First-principles data

an isolated neutral F–Pb atom pair (lowest-energy state found, separate α and β spatial orbitals) was studied in scalar-relativistic CCSD(T) (remark: unlike r2SCAN's), where its number of spin-up minus spin-down electrons with the atoms 0.35 Å apart equals 3 and its number of spin-up minus spin-down electrons with the atoms 0.9 Å apart equals 1.
A surface In atom (bonded to 5 O; 4.2 Å below the adsorbate-free surface's top heavy atom) beside reacted SiCl4 (split into Cl3Si (on O) and Cl (on Ga)) on amorphous InGaZnO4 with 6.9 OH per nm² (coverage 0.86 per nm²) was studied in r2SCAN+rVV10 (remark: one small patch, and a learned potential made the glass; the surface is metastable, as it has a lower form; other products may be lower), where its min. In-O bond distance equals 2.06 Å and its maximum In–O bond length equals 2.43 Å.
Within r2SCAN+rVV10, AlMe2(OiPr) adsorbed on bare InP(110) (molecular adsorption, coverage 0.68 nm⁻²) is found to have a closest bonding distance of adsorbate Al to surface P of 2.48 Å, a closest bonding distance of adsorbate O to surface In of 2.27 Å, a largest change in aluminum-oxygen bond length on adsorption of 0.142 Å, a largest change in carbon-oxygen bond length on adsorption of 0.050 Å and a largest change in aluminum-carbon bond length on adsorption of 0.041 Å.
Within scalar-relativistic r2SCAN, an isolated neutral Al–Rh atom pair (lowest electronic state found, classical scattering, repulsive part of the potential, Rh projectile on a stationary Al target, lab-frame energy) (remark: not checked against measurements) is found to have a S_n at 481 eV of 564 eV Å², a S_n at 1444 eV of 1040 eV Å², a S_n at 4814 eV of 1720 eV Å² and a S_n at 14442 eV of 2480 eV Å².
Within r2SCAN+rVV10//rev-vdW-DF2, the reaction Mo(N(CH3)2)4* → Mo(CH3NCH2)(N(CH3)2)3* + H* on Mo(110) precovered with 4.6 H per nm² (cell cross-section 1.75 nm^2) (remark: the same calculation in rev-vdW-DF2 missed its lab check on clean surfaces' barriers) is found to have an activation energy from the adsorbed reactant of 0.39 eV, a transition-state energy referenced to the vapor-phase reactant of -3.83 eV and a change in transition-state energy from the clean surface, with both energies relative to the gas of 0.14 eV.
Within r2SCAN+rVV10, polar orthorhombic (Pca21) HfO2 with Al on 6.25% of the cation sites and Nb on 6.25% of the cation sites ((001) film at -2% biaxial strain, one quasi-random Hf28Al2Nb2O64 cell) is found to have a mean Bader charge on Al atoms of 2.60 e, a mean Bader charge on Hf atoms of 2.72 e, a mean Bader charge on Nb atoms of 2.88 e and a mean Bader charge on O atoms of -1.36 e.
Within DFT (PBEsol), the band of the umbrella of CH3 bonded to Si (mixed with the umbrella of CH3 bonded to Al and Si; 2 modes per cell) at the reacting site after the step SiMe3(NMe2) → SiMe3* + NMe2* on bare AlN(10-10) (supercell cross-section 0.9 nm²) (remark: not checked against measurements; the product may have lower forms) is found to have an I_IR per cell (E ⊥ surface) of 9.1 km/mol.
Within HSE06 on r2SCAN geometries, an O atom (of a hydroxyl; neighbours Zn at 1.90 Å (which has 4 O), Zn at 2.05 Å (4 O); H at 1.007 Å; 1.01 Å from the defect) at interstitial H (charge -1; as a hydroxyl; nearest metals Zn at 2.3 Å, Zn at 2.4 Å, Zn at 2.5 Å, In at 2.8 Å and Zn at 3.0 Å) in amorphous In-Zn-O with In:Zn = 1:2 (remark: such values missed their lab check; a learned potential made the glass; metals trap two of the electrons, and in HSE06 such forms are almost never as stable as charge +1; the sign means little, as η is near 1) is found to have a ¹⁷O quadrupolar coupling constant C_Q of 3.74 MHz and an asymmetry parameter η of the electric field gradient tensor of 0.88.